First-principles data

At the HSE06 on r2SCAN geometries level, an H on metal at an O vacancy holding one H (charge +1) in low-density non-crystalline InGaZnO4 (mass density 4.75 g/cm³) (remark: such values missed their lab check, which had only other elements; a learned potential made the glass; some sites include a lasting rearrangement of the glass) shows an avg. absolute ²H QCC (C_Q, 24 sites) of 0.059 MHz, a ²H quadrupole coupling e²qQ/h (C_Q), smallest magnitude among 24 sites of 0.029 MHz, a highest absolute value of C_Q(²H) across 24 sites of 0.084 MHz and a ²H C_Q magnitude std. dev. (1σ, 24 sites) of 0.015 MHz.
According to r²SCAN, a hydroxyl's H at interstitial H (charge +1) in amorphous phase of In-Ga-Zn-O with 5:1:3 cation stoichiometry (remark: such values missed their lab check, which had only other elements; a learned potential made the glass; some sites aren't minima in HSE06; some sites include a lasting rearrangement of the glass) has an avg. absolute ²H QCC (C_Q, 25 sites) of 0.220 MHz, a ²H quadrupole coupling e²qQ/h (C_Q), smallest magnitude among 25 sites of 0.112 MHz, a highest absolute value of C_Q(²H) across 25 sites of 0.301 MHz, a ²H C_Q magnitude std. dev. (1σ, 25 sites) of 0.047 MHz, an absolute ²H quadrupole coupling constant C_Q, averaged over the 8 sites where the attached O is coordinated by 2 In and 1 Zn of 0.241 MHz and a ²H quadrupole coupling constant magnitude C_Q averaged over the 7 sites where the parent O is coordinated by 3 In of 0.204 MHz.
According to r²SCAN, a hydroxyl's H at an O vacancy holding two H (charge +2) in amorphous phase of In-Ga-Zn-O with 1:4:1 cation stoichiometry (remark: such values missed their lab check, which had only other elements; a learned potential made the glass; some sites aren't minima in HSE06; some sites include a lasting rearrangement of the glass) has an avg. absolute ²H QCC (C_Q, 9 sites) of 0.234 MHz, a ²H quadrupole coupling e²qQ/h (C_Q), smallest magnitude among 9 sites of 0.172 MHz, a highest absolute value of C_Q(²H) across 9 sites of 0.289 MHz and a ²H C_Q magnitude std. dev. (1σ, 9 sites) of 0.033 MHz.
According to HSE06 on r2SCAN geometries, a hydroxyl's H at an O vacancy holding two H (charge +2) in amorphous In-Zn oxide (In:Zn = 5:1) (remark: such values missed their lab check, which had only other elements; a learned potential made the glass; some sites include a lasting rearrangement of the glass) has an avg. absolute ²H QCC (C_Q, 7 sites) of 0.243 MHz, a ²H quadrupole coupling e²qQ/h (C_Q), smallest magnitude among 7 sites of 0.153 MHz, a highest absolute value of C_Q(²H) across 7 sites of 0.300 MHz and a ²H C_Q magnitude std. dev. (1σ, 7 sites) of 0.055 MHz.